First-principles data

Calculations on a Hf atom (bonded to 5 O at 1.93 to 2.19 Å and 1 H at 2.32 Å; bonded to the added H; 1.4 Å into the amorphous HfO2 from the interface) at an O vacancy with added H (charge +1; at the interface) in a stack of amorphous HfO2 on amorphous SiO2 with HSE06 ΔSCF (remark: atoms' shifts narrowly missed their lab check; one small model of the interface; the frozen core made Hf's shifts 21% too large in test molecules) yield a Hf 4f core-level shift relative to the same atom in the defect-free structure of 0.46 eV.